DFT results

When AlCo6Mg5 (space group #71) is calculated with mBEEF, the magnetic moment is 0.7 μ_B/atom.
We ran TM on MnPd2Li (space group Fm-3m) and found that its magnetic moment is 1.1 μ_B/atom.
We ran DFT-LDA on CdPb3SSe3 (space group #8) and found that its average volume per atom is 25 Å³ per atom.
When V11Ir (space group Immm) is calculated with DFT (r2SCAN), the crystallographic density Dx is 7.874 g/cm^3, the average nearest-neighbor distance ⟨dNN⟩ is 2.540 Å, the unit cell dimension a is 4.241 Å, the lattice parameter b is 5.966 Å, the c-axis length is 12.55 Å and the average distance from the Ir site to its 8 nearest neighbors is 2.599 Å.
When C6H11F6N2P (space group P21/c) is calculated with rVV10, the lowest zone-center optical phonon frequency (negative if imaginary) is 24.42 cm-1.
When CuNiSn (space group P-62m) is calculated with DFT (r2SCAN), the density of states N(E) averaged over approximately EF ± 0.2 eV is 0.439 states/eV per atom.
When NiVO3 (space group R-3) is calculated with GAM (remark: doubtful), the magnetic moment is 0.2 μ_B/atom.
When Pt2S2SeTe (space group #1) (50% unlike-species pairs, P1 ordering) is calculated with DFT-LDA, the density of states N(E) averaged over approximately EF ± 0.4 eV is 0.290 states/eV per atom.
When RuB (space group #71) is calculated with hybrid DFT (HSE06), the polycrystalline shear wave velocity is 4.337 km/s and the elastic Debye temperature θD is 666.2 K.
When C6H8Cl4Hg2N2 (space group #2) is calculated with rVV10, the bulk modulus is 15 GPa.
We ran PET-OMat-S (machine-learned potential) on MnGaLi2Se4 (space group #10) and found that its Hill-averaged shear modulus GH is 23.66 GPa, its VRH Young's modulus is 60.01 GPa, its Poisson's ratio (Voigt–Reuss–Hill average) is 0.268, its longitudinal sound velocity vl (polycrystalline) is 3.914 km/s, its polycrystalline shear wave velocity is 2.202 km/s and its elastic Debye temperature θD is 271.8 K.
We ran rVV10 on InGaSSe (space group R3m) (-0.8% biaxial strain in the (0001) plane) and found that its calculated energy gap is 0.3 eV.
When Au2SrGeS2Se2 (space group #5) is calculated with SevenNet-0 (machine-learned potential), the average volume per atom is 26 Å³ per atom.
We ran SevenNet-l3i5 (machine-learned potential) on Ga3Pd2Mg2 (space group #12) and found that its bulk modulus is 81 GPa.
When MnFeCo3Ni3 (space group Cccm) (-2% biaxial strain in the (001) plane) is calculated with DFT (r2SCAN), the density of states N(E) averaged over approximately EF ± 0.4 eV is 0.628 states/eV per atom, the degree of spin polarisation around EF is -52.81 %, the maximum atom-resolved spin moment is 3.495 μB, the strain energy per atom is 6.514 meV/atom and the mean in-plane stress σ∥ (positive = tensile) is -5.138 GPa.
We ran DFT-LDA on Pt4NbS6Se4 (space group #156) and found that its calculated energy gap is 0.0 eV.